Computed values

Within LDA, wurtzite GaN with 12.5% Mg and 12.5% Zr on the cation sublattice (0 GPa, one Ga36Mg6Zr6N48 quasirandom supercell, spatially uniform +P to −P switching through P6_3/mmc) (remark: the same calculation in r2SCAN+rVV10 missed its lab check; real films switch at far lower fields) is found to have an intrinsic E_c from the steepest slope of the path (forward) of 23.8 MV/cm and an E_c,int from the path's maximum slope, backward direction of 24.9 MV/cm.